Calculated properties

We ran DFT (r2SCAN) on a free-standing 2.97 nm thick (101) film of WSi2 (I4/mmm) (30 atomic layers, both faces Si-terminated and cut 0.99 Å above the next W layer, 300 K, current along [1-1-1]) (remark: not checked against measurements) and found that its conductance per unit width in the ballistic limit is 9.36 G₀/nm, its specific ballistic conductance Gb/A is 0.244 ×10¹⁵ S/m², its ballistic conductance per area normalized to the bulk value is 1.60 and its ratio of electrical conductivity to that of the bulk for a common constant relaxation time is 0.759.
We ran DFT (r2SCAN) on the (111) fcc Cu / (110) C11b MoSi2 heterojunction (listed from the bottom up, matched at 3:1 surface cells, strained by up to 1.7%, close-packed rows parallel) (remark: an idealized interface) and found that its Cu–MoSi2 interlayer spacing (Cu bottom, MoSi2 top) is 2.14 angstrom, its nearest-neighbor Cu-Si separation between the lower Cu and the upper MoSi2 is 2.55 angstrom and its nearest-neighbor Cu-Mo separation between the lower Cu and the upper MoSi2 is 2.69 angstrom.
When polar orthorhombic (Pca21) HfO2 with Al on 6.25% of the cation sites, Ce on 3.12% of the cation sites and compensating vacancies on 1.56% of the O sites (stress-free, one quasi-random Hf29Al2CeO63 cell, lowest unconstrained path found for polarization reversal in 32 formula units) is calculated with DFT (r2SCAN) (remark: not checked against measurements), the polarization switching barrier is 36.4 meV per formula unit.
When the etch step *ReO3 + *F → ReO3F(g) (the Re is an adatom, and takes F from the terrace) on Re(0001) at a terrace loading of 8.6 F/nm² (1.05 nm² cell) is calculated with r2SCAN+rVV10 (remark: not checked against measurements; a higher saddle may lie on the way; other bonds change too), the kinetic barrier is 0.98 eV, the activation energy of the reverse reaction, measured from the adsorbed products is 0.95 eV and the max_(i<j) (Ej − Ei) along the reaction path, including desorption is 3.05 eV.